DFT results

tetragonal IrZn2 (I4/mmm) / r²SCAN+rVV10 / E_f -0.22 eV per atom
hexagonal ordered Sr0.25Ca0.75GaSi (P-6m2) / r²SCAN / E_f -0.53 eV per atom
orthorhombic C2GaHf4 (Cmcm) / r²SCAN / E_f -0.84 eV per atom
SrGa2O4 (Pnma) / r²SCAN / E_f -2.36 eV per atom
HfTi5O6 (P-62m) / r²SCAN / E_f -2.79 eV per atom
Pd5Au7 (Immm) / r²SCAN / E_f -0.11 eV per atom
monoclinic AgCoNiO4 (P21/m) / HSEsol / E_f -0.90 eV per atom
orthorhombic HfNZr (Cmmm) / r²SCAN / E_f -1.36 eV per atom